Simulation summary

Formula, Symmetry, Method, Result
Hf2TiS6, P-3m1, HSE06+D3, "calculated direct gap Eg,dir 1.403 eV"
TlMgScCl6, P312, PET-OMat-S (machine-learned potential), V/N 29.8 Å^3/atom